Computed values

ZnGePAs (I212121), Sn substituting for Ge, 1 in 8 / DFT-LDA (remark: doubtful: it includes the strain energy of another functional's geometry) / energy of substitution 0.1 eV
Sr5Mg4Zn (P4/mmm), Ga substituting for Zn, 1 in 4 / PET-OMat-S (machine-learned potential) / energy of substitution -0.4 eV
As1 Cu1 In2 S2 (I-4m2, No. 119), Cl on the S site, 1-in-10 replacement / hybrid DFT (HSE06) (remark: doubtful: it includes the strain energy of another functional's geometry) / energy of substitution 0.7 eV
ordered Pd<sub>2</sub>ZnSn<sub>0.5</sub>Ge<sub>0.5</sub> (P4/mmm, No. 123), Ni on the Zn site (8-fold site), 1-in-8 replacement / hybrid DFT (HSE06) / energy of substitution 0.8 eV
Nb3 Si2 (P4/mbm, No. 127), Cd on the Nb site (4-fold site), 1-in-18 replacement / DFT (PBEsol) / energy of substitution 1.3 eV
Cu2ZnSnS4 (I-42m), Hf substituting for Zn, 1 in 4 / PET-OMAD-S (machine-learned potential) / energy of substitution -0.6 eV
Al6 Fe1 (Cmcm, No. 63), Pt on the Fe site, 1-in-4 replacement / DFT-LDA (remark: doubtful: it includes the strain energy of another functional's geometry) / energy of substitution -0.4 eV
ordered Mg<sub>0.25</sub>Cd<sub>0.25</sub>Zn<sub>0.5</sub>S (I-42m, No. 121), Cu on the Zn site, 1-in-8 replacement / MACE-MPA-0 (machine-learned potential) / energy of substitution 1.4 eV